First-principles data

Within optB86b-vdW, CoNbSi (space group Pnma) is found to have a calculated band gap Eg of 0.00 eV.
Within r2SCAN+rVV10, Y2H2ClI3 (space group P3m1) is found to have a calculated band gap Eg of 3.45 eV.
Within TASK, WHfS4 (space group Cmm2) is found to have a calculated band gap Eg of 0.00 eV.
Within HSEsol, CuO (space group P42/mmc) is found to have a calculated band gap Eg of 0.00 eV.
Within optB88-vdW, gamma-molybdenum monocarbide is found to have a calculated band gap Eg of 0.00 eV. Experimentally, MoC (NaCl type, Fm-3m) has a band gap of 0 eV (a metal, no gap).
Within r²SCAN, alpha-copper indium selenide (remark: doubtful: the gap is so narrow that the bands may be crossed or inverted) is found to have a calculated band gap Eg of 0.04 eV. In the lab, it shows a band gap of 1.02 eV (chalcopyrite).
Mo2S2SeTe (space group P3m1) was studied in HSEsol, where its calculated band gap Eg equals 0.90 eV.
Within DFT-LDA, Al₄IrCu (space group P4/mmm) (superlattice with a 1 + 1 repeat) is found to have a calculated band gap Eg of 0.00 eV.